DFT results

Experimentally, AlTi (γ, P4/mmm) at ambient pressure has a shear modulus of 70.1 GPa and a Young's modulus of 170 GPa (approximate value). PET-OMAD-S (machine-learned potential) predicts that gamma-AlTi (pressure: 2 GPa) has a Hill-averaged shear modulus G_H of 64.99 GPa, an E_VRH of 164.3 GPa, an elastic stiffness constant C11 of 182.0 GPa, an elastic stiffness constant C12 of 64.56 GPa, an elastic stiffness constant C13 of 94.04 GPa and an elastic stiffness constant C33 of 179.3 GPa. GGA-PBEsol predicts that C54 TiSi2 (+2% biaxial strain parallel to (001), zero out-of-plane strain) has an electron-phonon coupling constant λ of 0.301 and an electron MFP at 300 K of 10.99 nm.